{"formula": "the reaction SiH3N(CH3)2* → SiH2N(CH3)2* + H* on Si-terminated tetragonal WSi2(112) precovered with 12.9 O per nm²", "case": "1.24 nm² cell", "xc": "harmonic transition-state theory on optB88-vdW//rev-vdW-DF2", "remark": "the same calculation in rev-vdW-DF2 missed its lab check on clean surfaces' barriers; the surface itself rearranges; may include a further rebuilding of the surface; may be too fast, as any rise to the separated fragments isn't counted", "log10 of the forward rate constant in s⁻¹ (200 °C)": -1.1, "log10 of the forward rate constant in s⁻¹ (300 °C)": 1.3, "log10 of the forward rate constant in s⁻¹ (400 °C)": 3.0}
{"formula": "elementary step AlCl3* → AlCl2* + Cl* on RhAl(110) (Al/Rh termination, F precoverage 11.9 nm⁻²)", "case": "surface cell area 1.01 nm²", "xc": "r2SCAN+rVV10//rev-vdW-DF2", "remark": "the same calculation in rev-vdW-DF2 missed its lab check on clean surfaces' barriers; the surface itself rearranges; the layer rearranges into a lower form than its reference; an adsorbed state may be short-lived; it may split as it lands; counts from the reactant's rearranged layer; may include a further rebuilding of the surface", "activation barrier from the adsorbed reactant [eV]": 0.05}
{"formula": "the aqueous cleavage of the Si-Ge bond of Si(GeH3)(OH)2-GeH3 (a cluster model of SiGe) by OH⁻", "case": "1 further explicit water, etchant at 1 mol/L, associative path", "xc": "PBE0-D3(BJ)/SMD//B3LYP-D4", "remark": "this method missed its lab check; with so few waters the barrier may be far off; ωB97M-V's barriers for Ge and SiGe are far above those from measured etch rates", "Gibbs energy barrier at 25 °C (largest rise from the reactants or any minimum reached first) [kJ/mol]": 57.3, "log10 of the Eyring rate per bond in s⁻¹ (25 °C, 1 mol/L of etchant)": 2.7}
{"formula": "MoC", "sg": "P-6m2", "case": "In diffusion by exchange with a vacancy, on the C sublattice, in a pair with one C vacancy", "xc": "PBEsol on r2SCAN geometries", "remark": "not checked against measurements; an upper bound; activation energies built on it missed their lab check", "migration barrier (within the (001) plane) [eV]": 2.57, "upper bound on the migration barrier (in all three dimensions) [eV]": 4.61, "top of the highest hop in which the guest moves (above the lowest guest-vacancy pair) [eV]": 2.06}
{"formula": "product complex of the gas-phase abstraction Si(CH3)3(N(CH3)2) + O → Si(CH3)3(N(CH2)(CH3)) + OH", "case": "S = 1", "xc": "r2SCAN-D4//ωB97X-D3(BJ)", "remark": "not checked against measurements", "enthalpy at 298 K relative to the separated reactants [kJ/mol]": -104.0}
{"formula": "uncovered (110) face of molybdenum", "case": "band of the C-C stretch of CH bonded to two C and two Mo (mixed with the bend of CH bonded to two C and three Mo; bend of CH bonded to two C and two Mo; one mode per cell) at the reacting site after the step Pt(MeCp)Me3 → Pt(MeCp)Me2* + Me*, cell area 1.1 nm²", "xc": "PBEsol", "remark": "such values missed their lab check in r2SCAN+rVV10; other bonds also changed, which the equation doesn't show; the product may have lower forms", "harmonic wavenumber [cm-1]": 859}
{"formula": "a-ZrO2/a-SiO2 interface with a nearby oxygen vacancy", "case": "a-SiO2 side, 1.4 Å from interface 2, local coordination 2 Si + 1 Zr", "xc": "HSE06", "remark": "one site in one model", "net spin moment (charge state +2) [μB]": 0.00, "shortest distance across the vacancy, Si-Zr (charge state +2) [Å]": 3.48}
{"formula": "Sb:MgZnO2 (Pmc2₁) at [Sb] = 6.6×10²⁰ cm⁻³, i.e. 3.12% of the Mg sites", "case": "ordered alloy, periodically repeated neutral dopants, lattice constants fixed at the undoped r2SCAN values, no SOC", "xc": "TASK on r2SCAN geometries", "remark": "not checked against measurements", "shift on doping of the lowest level into which the valence band edge splits [eV]": -0.258, "spectral weight of the lowest level into which the valence band edge splits [%]": 14, "shift on doping of the second-lowest level into which the valence band edge splits [eV]": 0.014, "spectral weight of the second-lowest level into which the valence band edge splits [%]": 57, "shift on doping of the third-lowest level into which the valence band edge splits [eV]": 0.092, "spectral weight of the third-lowest level into which the valence band edge splits [%]": 22}
{"formula": "reactant complex for gas-phase abstraction from RhH(PF3)4 by NH2 to give Rh(PF3)4 and NH3", "case": "multiplicity: doublet", "xc": "ωB97M-V//ωB97X-D3(BJ)", "remark": "not checked against measurements", "enthalpy at 298 K relative to the separated reactants [kJ/mol]": -6.4}
{"formula": "monoclinic HfO2", "sg": "P21/c", "case": "Mg on Hf's site next to Sn on Hf's site, charge -2", "xc": "r2SCAN", "remark": "such values missed their lab check, which had only other elements", "initial-state Hf 4f binding-energy shift from the perfect crystal (one atom 3.9 Å from the defect's centre) [eV]": -0.57, "initial-state Hf 4f binding-energy shift from the perfect crystal (one atom 4.0 Å from the defect's centre) [eV]": -0.37}
{"formula": "Al(CH3)3* → Al(CH3)2* + CH3* on I-precovered, Al-terminated Al3Ta(110) (5.7 I/nm²)", "case": "surface cell area 1.4 nm²", "xc": "rev-vdW-DF2", "remark": "this method puts whole depositions too far uphill; the layer rearranges into a higher form than its reference, and a lower one may exist; it may split as it lands; an adsorbed state may be short-lived", "reaction energy (each species adsorbed separately) [eV]": -0.19}
{"formula": "bixbyite In2O3", "sg": "Ia-3", "case": "Ga on In's site next to N on O's site, charge +2, spin 1/2, on the In site with 6 O at a mean 2.19 Å, about C1 symmetry, nucleus: In with 6 O at 2.13 to 2.34 Å, 3.32 Å from the atom with the most spin", "xc": "HSE06", "remark": "the isotropic part lacks core polarization", "isotropic ¹¹⁵In hyperfine coupling a [MHz]": 77.3, "axial ¹¹⁵In hyperfine coupling b (A∥ = a + 2b) [MHz]": 7.68}
{"formula": "F/H-terminated AlN(10-10) surface, with one F atop every topmost Al and one H atop every topmost N", "case": "recoil ejection of AlF from the surface, T = 0 K, supercell area 0.93 nm², outward normal recoil of the whole AlF species, with its Al atom 1.56 Å deeper than the topmost atom and 3 Al–N bonds to the surface", "xc": "r2SCAN", "remark": "not checked against measurements", "frozen-atom removal energy (to take neutral AlF far away with every atom frozen) [eV]": 9.28}
{"formula": "clean Cu2O(111) slab", "case": "surface Cu atom (bonded to 2 O; 0.7 Å below the adsorbate-free surface's top heavy atom) beside reacted GaMe3 (split into C2H6Ga (on O) and CH3O (with O from the slab, with no bond to the surface)), at a coverage of 0.81/nm²", "xc": "PBEsol ΔSCF on r2SCAN+rVV10 geometries", "remark": "its lab check passed, but had no case like this; another termination may be more stable; the surface is metastable, as it has a lower form; includes a rearrangement of the slab; other products may be lower; less sure for a transition metal in a compound", "core-level Cu 2p3/2 binding-energy shift (relative to the substrate's own line) [eV]": 0.23}
{"formula": "reaction Ti(CH3)2Cp2* → Ti(CH2)(CH3)Cp2* + H* on Si-terminated C54-TiSi2(111) precovered with 8.8 Si per nm²", "case": "surface cell area 1.82 nm²", "xc": "r2SCAN+rVV10//rev-vdW-DF2", "remark": "the same calculation in rev-vdW-DF2 missed its lab check on clean surfaces' barriers; the search may have missed a lower arrangement of the layer; only an estimate, as no saddle converged", "energy of the transition state relative to the gas-phase reactant [eV]": -0.25, "energy of the transition state less that on the clean surface, both relative to the gas [eV]": -0.02}
{"formula": "slab model of the orthorhombic Pca21 ZrO2 (010) surface (free-standing, 6 cation layers)", "case": "polar axis [001], bare (2×1) slab, 2 La on Zr sites and 1 oxygen vacancy per 54 Å², dopants in the 2nd cation layer", "xc": "PBEsol on r2SCAN+rVV10 geometries", "remark": "not checked against measurements", "solution energy (taking up hexagonal La2O3 and giving off monoclinic ZrO2) [eV per La]": -0.115, "change on doping in the vacuum-level step (face near the dopants minus far face) [eV]": -0.61}
{"formula": "IrSi", "sg": "Pnma", "case": "Sn_{Si} defect, element-rich limits at μi = μi(pure element) or where a vacancy formation energy reaches zero, other compounds neglected", "xc": "RPBE on r2SCAN geometries", "remark": "not checked against measurements", "solution energy (Ir-rich, Sn from bulk Sn) [eV]": 0.10, "solution energy (Si-rich, Sn from bulk Sn) [eV]": 1.43}
{"formula": "clean Cu(100) single-crystal surface", "case": "ordered monolayer of the thiol C6H5F9S (R-SH → RS* + ½ H2, R = 1H,1H,2H,2H-perfluorohexyl), molecules packed at 2.63 per nm², 1 to a cell", "xc": "BEEF-vdW on rev-vdW-DF2 geometries", "remark": "not checked against measurements; without the metal adatoms that real thiolates bind", "reaction energy per molecule (from the uncoated surface and the gas, negative if favourable) [eV]": -1.53}
{"formula": "Mg3CdTe4", "sg": "P-43m", "case": "Pd on Cd's site, an ordered alloy, with the pure elements as reservoirs", "xc": "r2SCAN+rVV10 with HSE06 band edges", "remark": "not checked against measurements", "formation energy with Fermi level in mid gap [eV]": 2.18, "most stable charge with Fermi level in mid gap [e]": 0.00}
{"formula": "RuSi", "sg": "Pm-3m", "case": "Ni on Ru's site", "xc": "r2SCAN", "Bader charge of Ni [e]": -0.22, "magnetic moment of Ni [μB]": 0.47, "relaxation volume [Å³]": -1.5, "shortest Ni-Si distance [Å]": 2.50, "shortest Ni-Ru distance [Å]": 2.89}
{"formula": "La2O3 bulk", "sg": "P-3m1", "case": "etch reaction 1/2 La2O3(s) + 3 HCl(g) + NH3(g) → LaCl3(NH3)(g) + 1.5 H2O(g)", "xc": "r2SCAN+rVV10", "remark": "the last uptake includes an O atom's return to its site", "overall reaction energy per atom removed [eV]": -0.75}
{"formula": "amorphous InGaZnO4 with 6.9 OH per nm²", "case": "band of the rock of CH3 bonded to C (mixed with the C-C stretch of CH3 bonded to C; the 3rd highest in wavenumber of 3 such; 2 modes per cell) at the reacting site before the step O-H* + O-SiH2(NHtBu)* → (O)2SiH2* + tBuNH2 (earlier: SiH2(NHtBu)2 binds at O-H and loses NHtBu as tBuNH2), 1.2 nm² cell", "xc": "r2SCAN+rVV10", "remark": "not checked against measurements; one small patch, and a learned potential made the glass", "infrared intensity (per cell, field normal to the surface) [km/mol]": 0.2}
{"formula": "H-covered Si(001)-2×1", "case": "reaction GeH3(g) + H* → GeH4(g) (abstraction by a radical) at a surface Ge atom next to Si, 2.36 nm² cell", "xc": "HSE06-D3(BJ)//r2SCAN+rVV10", "remark": "r2SCAN+rVV10 missed its lab check on barriers; a barrierless path may exist", "activation barrier (from the adsorbed state) [eV]": 0.03, "transition-state energy (relative to the separated reactants) [eV]": -0.30, "reverse barrier (from the adsorbed products) [eV]": 0.51, "overall barrier (largest rise from any state to a later one, desorption included) [eV]": 0.25}
{"formula": "TiZrPb2O6", "sg": "R3m", "case": "Rh_{Pb} defect, lattice site of multiplicity 3 and Wyckoff letter a, bonded to 9 O, bond lengths averaging 2.77 Å", "xc": "HSE06", "remark": "less sure for a partly filled d or f shell; the host's gap is unsure", "transition level above valence band (+1/0) [eV]": 1.30, "transition level below conduction band (+1/0) [eV]": 2.62, "transition level above valence band (0/-1) [eV]": 1.87, "transition level below conduction band (0/-1) [eV]": 2.05}
{"formula": "a-In-Ga-O (cation ratio In:Ga = 1:5)", "case": "O atom (bonded to 3 Ga at 1.88 to 1.95 Å), non-defective cell, melt-quench realization 6", "xc": "HSE06 on r2SCAN geometries", "remark": "such values missed their lab check; a learned potential made the glass", "quadrupole coupling C_Q of ¹⁷O [MHz]": 6.24}
{"formula": "monoclinic Ga2O3", "case": "Ca_{Ga}–V_{Ga} complex, 4-fold O-coordinated Ga site (mean distance 1.84 Å) and 4-fold O-coordinated Ga site (mean distance 1.84 Å), total magnetic moment 4 μB for q = +2 and 3 μB for q = +1, metastable configuration for q = +1", "xc": "HISS", "remark": "it has rearranged away from the named sites; one charge is never the lowest (negative U); the same atoms are lower as another defect; the spin is unsure; from an extrapolated curve; such barriers missed their lab check, and real ones can be far lower", "classical capture barrier from the configuration-coordinate curves (electron capture at charge +2) [eV]": 1.13}
{"formula": "cubic Y2O3", "sg": "Ia-3", "case": "Al on Y's site next to interstitial O, charge +2, on the Y site with 6 O at 2.25 to 2.33 Å, atom: Al with 5 O at 1.83 to 1.95 Å, part of the defect", "xc": "HSE06 ΔSCF on r2SCAN geometries", "remark": "such values missed their lab check, which had only other elements", "core-level Al 2p binding-energy shift (relative to Al on Y's site at charge 0) [eV]": 0.89}
{"formula": "an O vacancy near the interface of SiO2 on relaxed Si0.25Ge0.75(001)", "case": "1.5 Å into the amorphous SiO2 from interface 1, at a site bonded to 2 Si", "xc": "HSE06", "remark": "one site in one model; not converged with the cell's size; this method missed its lab check", "effective correlation energy U (charge +1) [eV]": -1.49}
{"formula": "gas-phase protolysis Cu(hfac)(vtms) + CH3OH → Cu(CH3O)(vtms) + Hhfac", "case": "Hhfac: hexafluoroacetylacetone (enol), hfac: hexafluoroacetylacetonate, vtms: vinyltrimethylsilane, SiC5H12", "xc": "ωB97M-V//ωB97X-D3(BJ)", "remark": "this method missed its lab check on transition metals' reaction enthalpies", "reaction enthalpy at 298 K [kJ/mol]": 140.2, "Gibbs energy of reaction at 100 °C and 1 bar [kJ/mol]": 128.6, "Gibbs energy of reaction at 200 °C and 1 bar [kJ/mol]": 125.3, "Gibbs energy of reaction at 300 °C and 1 bar [kJ/mol]": 122.0, "Gibbs energy of reaction at 400 °C and 1 bar [kJ/mol]": 118.7}
{"formula": "nitrogen substituting for oxygen near the interface of amorphous SiO2 on amorphous InGaZnO4", "case": "layer: amorphous InGaZnO4, distance from interface 1: 0.8 Å, bonded atoms: 1 Ga + 1 In + 1 Si", "xc": "HSE06", "remark": "one site in one model; a metastable level; the glass itself may hold the carrier; includes a wider rearrangement of the stack; this method missed its lab check", "transition level above valence band of amorphous InGaZnO4 (+1/0) [eV]": 1.74, "transition level below conduction band of amorphous InGaZnO4 (+1/0) [eV]": 0.89, "transition level above valence band of amorphous SiO2 (+1/0) [eV]": 2.11, "transition level below conduction band of amorphous SiO2 (+1/0) [eV]": 5.36}
{"formula": "amorphous indium gallium zinc oxide with an atomic ratio of In:Ga:Zn = 2:3:1", "case": "Zn atom (neighbours O at 1.93, 1.98 and 2.04 Å; H at 1.70 Å; nearest metal In at 2.88 Å; 1.7 Å from the defect) at an O vacancy holding one H (charge -1; as H on metal; the missing O was bonded to 2 In, 1 Ga and 1 Zn; nearest metals In at 1.7 Å, Zn at 2.2 Å, Ga at 2.3 Å, In at 3.1 Å and Ga at 3.4 Å)", "xc": "LAK on r2SCAN geometries", "remark": "such values missed their lab check; a learned potential made the glass; it may ionize in a larger cell; metals trap two of the electrons, and in HSE06 such forms are almost never as stable as charge +1", "quadrupole coupling C_Q of ⁶⁷Zn [MHz]": -18.1, "field-gradient asymmetry η": 0.81}
{"formula": "H–Si(110) (one Si–H bond per surface Si)", "case": "band of the rock of CH3 bonded to Si (the 3rd highest in wavenumber of 3 such; one mode per cell) at the reacting site after the step Si-H* + SiMe3(NMe2) → Si-SiMe3* + HNMe2, cell area 1.3 nm²", "xc": "rev-vdW-DF2", "remark": "the product may have lower forms", "harmonic wavenumber [cm-1]": 669}